a-Hf<sub>2</sub>Si<sub>2</sub>O<sub>5</sub>N<sub>2</sub>, reaction Hf-O + NH3 → Hf-NH2 + H-O of one molecule with one Hf-O bond, for cleavage of one 2.02 Å bond selected for a low transition-state energy, where the attacked Hf has 6 O neighbors and the departing O has 2 Hf neighbors, with an Hf–O–Hf angle of 104° by transition-state theory on r2SCAN+rVV10 (remark: not checked against measurements; a learned potential made the glass; other bonds change too; includes the molecule's move from another atom, where it may react more easily; rough, as the saddle's unstable mode wasn't resolved; no tunnelling or back reaction) → base-10 logarithm of the ZPE-inclusive rate prefactor in s⁻¹ at 25 °C 14.2, base-10 logarithm of the ZPE-inclusive rate prefactor in s⁻¹ at 400 °C 13.5, base-10 logarithm of the ZPE-inclusive rate prefactor in s⁻¹ at 900 °C 13.3
borophosphosilicate glass with a 3:2:14 molar ratio of boron to phosphorus to silicon (model composition Si<sub>28</sub>B<sub>6</sub>P<sub>4</sub>O<sub>75</sub>), reaction B-O + H2S → B-SH + H-O of one molecule with one B-O bond, B–O scission at a site chosen as representative, 1.36 Å bond, target B bound to 3 O, leaving-group O shared by 1 B and 1 Si with a bridging angle of 137° by transition-state theory on r2SCAN+rVV10 (remark: not checked against measurements; the glass is a bond-switching model; the attacked bond doesn't fully break; no tunnelling or back reaction) → base-10 logarithm of the ZPE-inclusive rate prefactor in s⁻¹ at 900 °C 13.0
a-SrTiO<sub>3</sub>, reaction Ti-O + NH3 → Ti-NH2 + H-O of one molecule with one Ti-O bond, single representative site, bond length 1.78 Å, nearest neighbors 4 O for the attacked Ti and 1 Ti and 3 Sr for the leaving O, whose other bonds lie at 99°, 108° and 133° to the breaking bond by transition-state theory on r2SCAN+rVV10 (remark: not checked against measurements; a learned potential made the glass; other bonds change too; includes the molecule's move from another atom, where it may react more easily; the attacked bond doesn't fully break; no tunnelling or back reaction) → base-10 logarithm of the ZPE-inclusive rate prefactor in s⁻¹ at 25 °C 15.2, base-10 logarithm of the ZPE-inclusive rate prefactor in s⁻¹ at 400 °C 14.1, base-10 logarithm of the ZPE-inclusive rate prefactor in s⁻¹ at 900 °C 13.8
amorphous SiOₓ with x = 1.75 (modelled as Si40O70), reaction Si-O + H2 → Si-H + H-O of one molecule with one Si-O bond, at one 1.62 Å bond picked as typical, with the attacked Si bonded to 4 O, and the leaving O to 2 Si at an angle of 125° to the bond by transition-state theory on r2SCAN+rVV10 (remark: not checked against measurements; the glass is a bond-switching model; no tunnelling or back reaction) → base-10 logarithm of the ZPE-inclusive rate prefactor in s⁻¹ at 900 °C 12.3
densified a-SiO<sub>2</sub>, reaction Si-O + NH3 → Si-NH2 + H-O of one molecule with one Si-O bond, representative scissile bond of 1.61 Å, attacked Si center 4-fold coordinated by O, departing O 2-fold by Si with a bond angle of 148° by transition-state theory on r2SCAN+rVV10 (remark: not checked against measurements; the glass is a bond-switching model; a higher saddle may lie on the way; no tunnelling or back reaction) → base-10 logarithm of the ZPE-inclusive rate prefactor in s⁻¹ at 25 °C 12.2, log10 of the reaction rate constant k in s⁻¹ at 400 °C, starting from the molecular precursor state beside the bond -7.4, log10(r/s⁻¹) for the per-bond rate r at 400 °C and an equilibrium gas pressure of 1 bar -13.0, base-10 logarithm of the ZPE-inclusive rate prefactor in s⁻¹ at 400 °C 11.4, log10 of the reaction rate constant k in s⁻¹ at 900 °C, starting from the molecular precursor state beside the bond 0.3, log10(r/s⁻¹) for the per-bond rate r at 900 °C and an equilibrium gas pressure of 1 bar -5.3